We ran r2SCAN ΔSCF on a nearest-neighbor Be_{Ga}–V_{N} pair in wurtzite GaN (charge 0, atom: Be with 3 N at 1.70 Å, part of the defect) (remark: such values missed their lab check, which had only other elements) and found that its Be 1s XPS chemical shift vs. Be on the Ga site (q = -1) is 0.70 eV. We ran HSE06 ΔSCF on r2SCAN geometries on a nearest-neighbor Be_{Si}–P_{Si} pair in 4H-SiC (P63mc, #186) (4H polytype, charge -1, on the Si site with 4 C at 1.88 to 1.89 Å and the Si site with 4 C at 1.89 to 1.90 Å, atom: Be with 4 C at 1.87 to 1.97 Å, part of the defect) (remark: such values missed their lab check, which had only other elements) and found that its Be 1s XPS chemical shift vs. Be on the Si site (q = -2) is 0.49 eV.